orthorhombic SrNi4P2(100) slab (Cmmm, no. 65), 9.7 Å thick film
functional: PBEsol
average DOS within approximately ±0.2 eV of the Fermi level: 0.774 states/eV per atom

tetragonal Mg5Pd4In4(101) slab (I4/m, no. 87), 9.9 Å thick film
functional: HISS
average DOS within approximately ±0.2 eV of the Fermi level: 0.328 states/eV per atom

NbAu2 (Cmcm), (001) surface, 7.2 Å film
functional: SOGGA
average DOS within approximately ±0.2 eV of the Fermi level: 0.697 states/eV per atom

monoclinic Sn3Se4(110) slab (C2/m, no. 12), 11.5 Å thick film
functional: LDA
average DOS within approximately ±0.2 eV of the Fermi level: 0.177 states/eV per atom

tetragonal HfTaSi(100) slab (P4/nmm, no. 129), 5.7 Å thick film
functional: HSE06
average DOS within approximately ±0.2 eV of the Fermi level: 0.639 states/eV per atom

Ag4Cu, (0001) film, about 11 Å thick ({111} on the underlying cubic axes), with Pd for the outermost Ag
functional: HISS
average DOS within approximately ±0.2 eV of the Fermi level: 0.352 states/eV per atom

tetragonal VNi2Al (P4/mmm, no. 123)
functional: r²SCAN
average DOS within approximately ±0.2 eV of the Fermi level: 0.881 states/eV per atom
average Fermi velocity: 3.326 10⁵ m/s

hexagonal Ta4SnC2P(11-20) slab (P-6m2, no. 187), 8.1 Å thick film
functional: WC
average DOS within approximately ±0.2 eV of the Fermi level: 0.573 states/eV per atom

tetragonal BaPt2Zn4(100) slab (P42/mnm, no. 136), 11.8 Å thick film
functional: r2SCAN-L
average DOS within approximately ±0.2 eV of the Fermi level: 0.348 states/eV per atom

rhombohedral BaCa2Mg2In2(11-20) slab (R-3m, no. 166), 5.1 Å thick film
functional: HSE06
average DOS within approximately ±0.2 eV of the Fermi level: 0.858 states/eV per atom

MgY2 (Cmcm)
functional: PBEsol
average DOS within approximately ±0.2 eV of the Fermi level: 1.130 states/eV per atom

tetragonal ordered Zr0.75Ti0.25Rh (P4/mmm, no. 123)
functional: HSE06
average DOS within approximately ±0.2 eV of the Fermi level: 0.842 states/eV per atom